Ni<sub>3</sub>Co<sub>3</sub>Al<sub>2</sub> in P-6m2
functional: LDA
calculated E<sub>gap</sub>: 0.00 eV

Ba<sub>2</sub>YGaS<sub>5</sub> in Cmc2<sub>1</sub>
functional: HSE06
calculated E<sub>gap</sub>: 2.69 eV

LaAgO<sub>2</sub> in R-3m, uniaxial [0001] strain of -1%
functional: HSE06@PBE
calculated E<sub>gap</sub>: 4.23 eV

Ni<sub>4</sub>SiGe<sub>3</sub> in Pm, uniaxial [001] strain of +2%
functional: r2SCAN
calculated E<sub>gap</sub>: 0.00 eV

hexagonal BaTiO<sub>3</sub> in P6<sub>3</sub>/mmc
functional: HSE06
calculated E<sub>gap</sub>: 3.29 eV
measured: BaTiO3 (P4mm): band gap 3.3 eV (n-type)

Na<sub>2</sub>MgZnAs<sub>2</sub> in P-4m2, biaxially strained by +2% in the (001) plane
functional: GW (G0W0@LDA)
calculated E<sub>gap</sub>: 0.97 eV

ZrTa<sub>2</sub>TiSi<sub>4</sub> in Pmmm, P = 6 GPa
functional: PBE
calculated E<sub>gap</sub>: 0.00 eV

BaSrZr2O6 in P4/mmm, +2.4% biaxial strain in the (001) plane
functional: PBE0@PBE
calculated E<sub>gap</sub>: 5.63 eV

Fe<sub>2</sub>CoNi in P4/mmm, uniaxial [100] strain of -1.5%
functional: LDA
calculated E<sub>gap</sub>: 0.00 eV

InBiGaAlSb4 in C2
functional: LDA
calculated E<sub>gap</sub>: 0.00 eV

SiS2 in P6222
functional: HSEsol
calculated E<sub>gap</sub>: 3.13 eV

Ge2BiAlS5 in P3m1
functional: rev-vdW-DF2
calculated E<sub>gap</sub>: 0.46 eV